Relaxed structures from a DFT study of the reaction CH3* → CH2* + H* on Si-terminated CoSi2(111) precovered with 5.4 CH3 per nm²

They can include metastable forms and reference structures, such as a clean host or a free molecule. Learned potentials proposed many of the starting structures, and made any amorphous part.

A slab (C6Co36H18Si72), relaxed in rev-vdW-DF2 with the first 54 atoms held:
132
Lattice="11.3475 0 0 -5.6737 9.8272 0 0 0 25" pbc="T T F"
Si 0 2.184 6
Si 3.783 2.184 6
Si 7.565 2.184 6
Si -1.891 5.46 6
Si 1.891 5.46 6
Si 5.674 5.46 6
Si -3.782 8.735 6
Si 0 8.735 6
Si 3.783 8.735 6
Co 1.891 1.092 6.772
Co 5.674 1.092 6.772
Co 9.456 1.092 6.772
Co 0 4.368 6.772
Co 3.783 4.368 6.772
Co 7.565 4.368 6.772
Co -1.891 7.643 6.772
Co 1.891 7.643 6.772
Co 5.674 7.643 6.772
Si 0 0 7.544
Si 3.783 0 7.544
Si 7.565 0 7.544
Si -1.891 3.276 7.544
Si 1.891 3.276 7.544
Si 5.674 3.276 7.544
Si -3.783 6.552 7.544
Si 0 6.552 7.544
Si 3.783 6.552 7.544
Si 1.891 1.092 9.088
Si 5.674 1.092 9.088
Si 9.456 1.092 9.088
Si 0 4.368 9.088
Si 3.783 4.368 9.088
Si 7.565 4.368 9.088
Si -1.891 7.643 9.088
Si 1.891 7.643 9.088
Si 5.674 7.643 9.088
Co 0 0 9.861
Co 3.783 0 9.861
Co 7.565 0 9.861
Co -1.891 3.276 9.861
Co 1.891 3.276 9.861
Co 5.674 3.276 9.861
Co -3.783 6.552 9.861
Co 0 6.552 9.861
Co 3.783 6.552 9.861
Si 0 2.184 10.633
Si 3.783 2.184 10.633
Si 7.565 2.184 10.633
Si -1.891 5.46 10.633
Si 1.891 5.46 10.633
Si 5.674 5.46 10.633
Si -3.782 8.735 10.633
Si 0 8.735 10.633
Si 3.783 8.735 10.633
Si -1.882 3.27 12.133
Si 1.925 3.259 12.146
Si 5.695 3.262 12.141
Si 0.016 6.542 12.133
Si 3.815 6.533 12.139
Si -5.645 9.809 12.148
Si -1.865 9.814 12.139
Si 1.901 9.821 12.134
Si -3.763 6.542 12.15
Co 0.026 2.171 12.986
Co 3.812 2.161 13.036
Co 7.59 2.172 13.02
Co -1.864 5.446 13.015
Co 1.927 5.438 12.999
Co 5.698 5.446 13.038
Co -3.754 8.727 13.032
Co 0.028 8.715 13.029
Co 3.813 8.717 12.986
Si 5.69 1.083 13.547
Si 9.459 1.081 13.512
Si 0.012 4.369 13.512
Si 1.906 7.636 13.506
Si 1.898 1.099 13.565
Si 3.793 4.356 13.554
Si 7.575 4.359 13.554
Si -1.878 7.639 13.551
Si 5.675 7.642 13.568
Si -0.695 2.581 15.201
Si 1.215 5.882 15.241
Si 3.093 9.095 15.247
Si 3.12 2.567 15.287
Si 6.895 2.567 15.317
Si -2.542 5.837 15.269
Si 4.973 5.834 15.288
Si -4.436 9.15 15.252
Si -0.683 9.133 15.316
Co 4.98 1.493 15.632
Co 8.779 1.471 15.623
Co -0.672 4.758 15.627
Co 1.185 8.048 15.59
Co 1.181 1.508 15.723
Co 3.063 4.768 15.665
Co 6.874 4.777 15.67
Co -2.59 8.038 15.666
Co 4.998 8.05 15.712
Si 10.652 0.401 16.469
Si 1.198 3.688 16.465
Si 6.898 6.938 16.473
Si 6.868 0.392 16.631
Si 4.978 3.67 16.643
Si 8.774 3.667 16.62
Si -0.685 6.951 16.629
Si 3.066 6.959 16.63
Si 3.1 0.403 16.655
C 3.045 0.372 18.549
C 6.977 0.367 18.53
C 8.882 3.579 18.511
C 5.005 3.732 18.537
C -0.706 6.857 18.523
C 3.147 6.979 18.523
H 8.03 0.41 18.847
H -1.465 3.22 18.802
H 2.852 1.386 18.933
H 8.133 2.882 18.911
H 5.878 3.198 18.936
H 5.069 4.777 18.871
H 0.082 6.181 18.886
H -1.68 6.472 18.856
H 4.151 6.676 18.854
H 2.959 7.995 18.898
H 0.855 9.277 18.935
H -3.447 9.54 18.877
H 3.99 0.006 18.975
H 6.447 1.227 18.963
H 4.091 3.283 18.953
H -2.632 4.568 18.96
H 2.408 6.29 18.959
H -0.563 7.848 18.976
